When MoW5 (space group #65) (-1% uniaxial strain along [100]) is calculated with PET-OMat-S (machine-learned potential), the elastic strain energy is 1.953 meV atom⁻¹ and the uniaxial stress (tension positive) is -3.889 GPa. When an ultrathin sheet of ordered Sn0.5Ge0.5Se2 (-1.2% biaxial strain in its plane) is calculated with PET-OMAD-S (machine-learned potential), the elastic strain energy is 3.147 meV atom⁻¹ and the avg. in-plane σ_2D (tension > 0) is -1.083 N/m. When ZrWMo (space group Imma) (+1% biaxial strain in the (001) plane, other dimensions held) is calculated with EAM (force field), the elastic strain energy is 5.561 meV atom⁻¹ and the direction-averaged in-plane stress σ_ip (positive for tension) is 4.764 GPa. When CdZnW2O8 (space group P2) (-0.8% biaxial strain in the (100) plane) is calculated with GGA-PBE, the elastic strain energy is 0.968 meV atom⁻¹ and the direction-averaged in-plane stress σ_ip (positive for tension) is -1.476 GPa. When hexagonal O3W (space group #191) (+0.8% uniaxial strain along [0001]) is calculated with GGA-PBEsol, the elastic strain energy is 1.601 meV atom⁻¹ and the uniaxial stress (tension positive) is 4.536 GPa. We ran PET-MAD-S 1.6 (machine-learned potential) on m-O2Zr (+1.6% biaxial strain in the (100) plane) and found that its elastic strain energy is 6.834 meV atom⁻¹ and its direction-averaged in-plane stress σ_ip (positive for tension) is 5.672 GPa. We ran r²SCAN on Ba3O9SnTi2 (space group #65) (+1.2% uniaxial strain along [100]) and found that its elastic strain energy is 1.651 meV atom⁻¹ and its uniaxial stress (tension positive) is 3.319 GPa. We ran PET-MAD-S 1.6 (machine-learned potential) on ordered PtGe0.5Si0.5 (space group #31) (+3% biaxial strain in the (001) plane) and found that its elastic strain energy is 16.34 meV atom⁻¹ and its direction-averaged in-plane stress σ_ip (positive for tension) is 4.982 GPa. When BaPbZr2O6 (space group Amm2) (+2.4% biaxial strain in the (001) plane) is calculated with GGA-PBE, the elastic strain energy is 13.52 meV atom⁻¹ and the direction-averaged in-plane stress σ_ip (positive for tension) is 6.061 GPa. When GeSiTi (space group #12) (+1.2% biaxial strain in the (001) plane) is calculated with revTPSS (remark: doubtful: the result may have an error that comes from the set-up or the analysis), the elastic strain energy is -1.382 meV atom⁻¹ and the direction-averaged in-plane stress σ_ip (positive for tension) is 3.058 GPa. We ran GGA-PBEsol on ordered Ga0.5Al0.5Sb (space group #160) (-4.5% uniaxial strain along [11-20]) and found that its elastic strain energy is 15.99 meV atom⁻¹ and its uniaxial stress (tension positive) is -3.977 GPa. We ran PET-OMat-S+D3(BJ) (machine-learned potential) on CuLi3O3 (space group #136) (-3% biaxial strain in the (001) plane) and found that its elastic strain energy is 5.336 meV atom⁻¹ and its direction-averaged in-plane stress σ_ip (positive for tension) is -3.003 GPa. When Co3NiSi8 (space group Pmmm) (+1% biaxial strain in the (001) plane) is calculated with GFN1-xTB (tight binding), the elastic strain energy is 1.924 meV atom⁻¹ and the direction-averaged in-plane stress σ_ip (positive for tension) is 1.896 GPa. When Mg4O8SiSn (space group #216) (-1.5% biaxial strain in the (001) plane) is calculated with rigid-ion Morse (force field), the elastic strain energy is 2.818 meV atom⁻¹ and the direction-averaged in-plane stress σ_ip (positive for tension) is -2.889 GPa. We ran GFN1-xTB (tight binding) on zinc-blende GaAs (space group F-43m) (-3% biaxial strain in the (001) plane, other dimensions held) and found that its elastic strain energy is 17.81 meV atom⁻¹ and its direction-averaged in-plane stress σ_ip (positive for tension) is -4.329 GPa. We ran r²SCAN on NbO8Ti3 (space group #25) (+2.4% biaxial strain in the (010) plane) and found that its elastic strain energy is 11.37 meV atom⁻¹ and its direction-averaged in-plane stress σ_ip (positive for tension) is 4.514 GPa.